Simulation summary

- Mo2Se2STe, isolated sheet: DFT-r2SCAN enthalpy of mixing from the two-dimensional end members Mo2S3Te and Mo2Se3Te of the same structure type 1.626 meV atom⁻¹
- Mo4SeS5Te2, isolated sheet: Stillinger-Weber (force field) enthalpy of mixing from the two-dimensional end members Mo2S3Te and Mo2Se3Te of the same structure type -0.155 meV atom⁻¹